Calculated properties

We ran r2SCAN+rVV10 on SrCaSi2P4 (#82) and found that its formation energy per atom is -0.81 eV per atom.
When colquiriite-type LiCaCoF6 is calculated with r²SCAN, the formation energy per atom is -3.03 eV per atom.
When FeBe (P4/mmm) is calculated with GGA-PBE, the formation energy per atom is -0.14 eV per atom.
When the titanium tin selenide Ti5Sn2Se12 (#12) is calculated with r2SCAN+rVV10, the formation energy per atom is -1.09 eV per atom.
When CuSe2S7 (#5) (non-spin-polarized) is calculated with GGA-PBE, the formation energy per atom is 0.03 eV per atom.
We ran GGA-PBE on the lithium germanide Li3Ge (#12) and found that its formation energy per atom is -0.35 eV per atom.
When Fe3Co2 (R-3m) is calculated with r²SCAN, the formation energy per atom is -0.19 eV per atom.
When HfVAl intermetallic (#8) is calculated with r²SCAN, the formation energy per atom is -0.31 eV per atom.